compound	symmetry	method	elastic constant (C46) [GPa]
LaNi3CuAl	P2/m, No. 10	DFT-r2SCAN	14.3